Computed values

Crystal; System; Functional; Remark; Result
transfer of a cyclo[CCHCHCHCH] ligand from Ti(cyclo[CCHCHCHCH])Cl3* to the Al-terminated Al3Ti(110) surface, leaving TiCl3*; -; optB88-vdW//rev-vdW-DF2; this method puts whole depositions too far uphill; reaction energy (each species adsorbed separately) 0.61 eV
reaction Ru(chd)* → Ru(cyclo[CH2CHCHCHCHCH])* + H* on Ru/Si-terminated CsCl-type RuSi(110); chd: 1,3-cyclohexadiene; RPBE//rev-vdW-DF2; this method puts whole depositions too far uphill; reaction energy (each species adsorbed separately) 0.20 eV
loss of one H atom from adsorbed CH2NH to the surface, forming CH2N* and H*, on Si-terminated NiSi2(111); -; rev-vdW-DF2; not checked against measurements; reaction energy (each species adsorbed separately) 0.31 eV
reaction Ti(NH3)(Cp)* → Ti(NH2)(Cp)* + H* on N/Ti-terminated TiN(100); -; rev-vdW-DF2; this method puts whole depositions too far uphill; reaction energy (each species adsorbed separately) -0.70 eV
SiI4(ads) → SiI3(ads) + I(ads) on NiSi(111) with mixed Ni/Si termination; -; r²SCAN+rVV10//rev-vdW-DF2; not checked against measurements; reaction energy (each species adsorbed separately) -2.07 eV
Br atom transfer from adsorbed SiH2Br to the Si-terminated C54-TiSi2(111) surface, leaving SiH2*; -; rev-vdW-DF2; not checked against measurements; reaction energy (each species adsorbed separately) -0.08 eV
H-terminated Si(100)-(2×1), one H per surface dimer atom; reaction SiH2I2 → SiH2I* + I* (opening one of the surface's Si-Si bonds), supercell area of 1.18 nm²; ωB97M-V//r²SCAN+rVV10; not checked against measurements; reaction energy (from the separated reactants to the adsorbed products) -0.46 eV
reaction Al(MeCp)I2* → Al(MeCp)I* + I* on Al/Sc-terminated Al3Sc(111); -; optB88-vdW//rev-vdW-DF2; "this method puts whole depositions too far uphill; an adsorbate has partly split"; reaction energy (each species adsorbed separately) -0.05 eV
reaction Ru(acac)2(CO)* → Ru(acac)2* + CO* on Ru(10-11); acac: acetylacetonate; optB88-vdW//rev-vdW-DF2; this method puts whole depositions too far uphill; reaction energy (each species adsorbed separately) 0.08 eV
reaction cyclo[CH(SiI3)CHCHCHCH]* → (Cp)* + SiI3* on Si-terminated TaSi2(10-12); -; optB88-vdW//rev-vdW-DF2; not checked against measurements; reaction energy (each species adsorbed separately) -0.62 eV
a-SiO2 with a surface OH coverage of 4.1 per nm²; "reaction [C4H10O3P]* + Ru(dmbd)(CO)3 → [C4H10O3P]Ru(dmbd)(CO)2* + CO (Ru(dmbd)(CO)3 = tricarbonyl(2,3-dimethylbutadiene)ruthenium) at a full inhibitor layer of butylphosphonic acid (bound by BuPO3H2 + OH* → PC4H10O3* + H2O; 3.4 per nm²), supercell area of 1.45 nm²"; HSE06-D3(BJ)//r²SCAN+rVV10; "not checked against measurements; one patch of a glass that a learned potential made; the slab has a lower form"; "reaction energy (from the separated reactants to the adsorbed products) 0.66 eV; reaction energy (from the separated reactants to the separated products) 0.82 eV"
a-HfO2 with a surface OH coverage of 6.7 per nm²; "reaction [C4H9O3P]H* + MoO2Cl2 → [C4H9O3P]MoO2Cl* + HCl at a full inhibitor layer of butylphosphonic acid (bound by BuPO3H2 + OH* → PC4H10O3* + H2O; 3.3 per nm²), supercell area of 1.19 nm²"; optB88-vdW//r²SCAN+rVV10; "not checked against measurements; one patch of a glass that a learned potential made; the separated products may be too high"; reaction energy (from the separated reactants to the separated products) -0.05 eV